First-principles data

## thermal ALD of RhAl on Al/Rh-terminated RhAl(110) from RhCp(CO)2, then Al(CH3)3, then H2, doses: 10 Pa for 2 s then 100 Pa for 10 s then 100 Pa for 10 s, with 5 s purges
a mean-field microkinetic model on rev-vdW-DF2 (worse than guessing on published processes) results
remark: this model missed its lab check; the model has no sink for the precursor's carbon, so any that stays limits growth; self-limited growth, off the film's composition, with solid C favoured
net Al growth per cycle (200 °C): 2.8 atoms/nm²
net Rh growth per cycle (200 °C): 5.2 atoms/nm²

## amorphous InGaZnO4, In atom (bonded to 5 O; 3.15 Å from the defect) at an O vacancy holding one H (charge +1; as H on metal; the missing O was bonded to 1 In, 1 Ga and 2 Zn; nearest metals Ga at 1.9 Å, Zn at 2.3 Å, Zn at 2.4 Å, In at 2.5 Å and Zn at 3.2 Å)
LAK on r²SCAN geometries results
remark: such values missed their lab check, which had only other elements; a learned potential made the glass
quadrupole coupling C_Q of ¹¹⁵In: 312 MHz